DFT results

With optB86b-vdW, we obtain for an antiparallel bilayer of WSi2N4 in AbBcBbA BaAcAaB stacking (sites lettered from the bottom, anions in capitals) (remark: not checked against measurements; sensitive to the choice of valence shells) an interlayer distance between facing atomic planes of 2.885 angstrom.
Calculations on a van der Waals stack of two identically oriented BN monolayers in the Ab Bc arrangement (under a vertical pressure of 0.5 GPa, sites lettered from the bottom, anions in capitals) with DFT (LDA) (remark: not checked against measurements) yield an interlayer distance between facing atomic planes of 3.173 angstrom, a potential step (top vacuum minus bottom vacuum) of 170.6 mV, an interlayer shear mode (SM) frequency for rigid layers of 40.2 cm^-1, an interlayer breathing frequency ω_LB in the rigid-layer model of 91.1 cm^-1 and a V_top − V_bottom (mean electrostatic potential at each layer's atoms) of 165.8 mV.
Calculations on a stack of two identically oriented HfSe2 monolayers arranged as AbC AbC (sites lettered from the bottom, anions in capitals) with r²SCAN+rVV10 yield an interlayer distance between facing atomic planes of 3.119 angstrom, an interlayer shear mode (SM) frequency for rigid layers of 14.4 cm^-1 and an interlayer breathing frequency ω_LB in the rigid-layer model of 27.0 cm^-1.
Calculations on a bilayer of H-WSTe (Te-W-S from the bottom) on MoSe2 in AbA BcB stacking (sites lettered from the bottom, anions in capitals, strained to a common lattice) with optB86b-vdW (remark: not checked against measurements; sensitive to the choice of valence shells) yield an interlayer distance between facing atomic planes of 3.404 angstrom.
With DFT (LDA), we obtain for a parallel bilayer of HfS2 on H-MoTe2 in AbA BcA stacking (sites lettered from the bottom, anions in capitals, strained to a common lattice) (remark: not checked against measurements; rough, as the gap is nearly or fully closed) an interlayer distance between facing atomic planes of 3.006 angstrom, a potential step (top vacuum minus bottom vacuum) of -351.2 mV, an interlayer shear mode (SM) frequency for rigid layers of 18.5 cm^-1 and an interlayer breathing frequency ω_LB in the rigid-layer model of 33.3 cm^-1.
With r²SCAN+rVV10, we obtain for a bilayer of MoSSe (S-Mo-Se from the bottom) on WSe2 in AbA BcB stacking (sites lettered from the bottom, anions in capitals, strained to a common lattice) (remark: not checked against measurements) an interlayer distance between facing atomic planes of 3.147 angstrom, a potential step (top vacuum minus bottom vacuum) of 555.3 mV, an interlayer shear mode (SM) frequency for rigid layers of 17.5 cm^-1, an interlayer breathing frequency ω_LB in the rigid-layer model of 28.8 cm^-1 and a transferred electron density Δn (bottom layer → top layer) of 5.57 ×10¹² cm⁻².
Calculations on AbC AcB-stacked antiparallel bilayer PtS2 (under a vertical pressure of 4 GPa, sites lettered from the bottom, anions in capitals) with DFT (LDA) (remark: not checked against measurements) yield an interlayer distance between facing atomic planes of 2.348 angstrom, a potential step (top vacuum minus bottom vacuum) of 181.8 mV, an interlayer shear mode (SM) frequency for rigid layers of 31.0 cm^-1, an interlayer breathing frequency ω_LB in the rigid-layer model of 53.7 cm^-1 and a V_top − V_bottom (mean electrostatic potential at each layer's atoms) of 167.7 mV.
With r²SCAN+rVV10, we obtain for 2L MoS2 (3R, AbA/BcB) (under a vertical pressure of 1 GPa, sites lettered from the bottom, anions in capitals) (remark: not checked against measurements) an interlayer distance between facing atomic planes of 2.990 angstrom, a potential step (top vacuum minus bottom vacuum) of -69.9 mV, an interlayer shear mode (SM) frequency for rigid layers of 24.8 cm^-1, an interlayer breathing frequency ω_LB in the rigid-layer model of 43.0 cm^-1, an E_VB(K) − E_(VB−1)(K) of 75 meV and a V_top − V_bottom (mean electrostatic potential at each layer's atoms) of -67.9 mV.